First-principles data

Task: estimate the r²SCAN result for an In atom (bonded to 5 O; 3.79 Å from the defect) at interstitial H (charge +1; as a hydroxyl; nearest metals Zn at 2.4 Å, In at 2.5 Å, Ga at 2.5 Å, Ga at 2.5 Å and Zn at 2.6 Å) in amorphous 2:1:2 indium-gallium-zinc oxide (remark: not checked against measurements; a learned potential made the glass; without the cell's charged background, about 0.2 eV higher per unit of positive charge; with the core hole its sign may differ).
Answer: initial-state In 1s binding-energy shift (relative to its element's mean in the defect-free film) -0.18 eV and initial-state In 1s binding-energy shift (relative to the same atom without the defect) -0.03 eV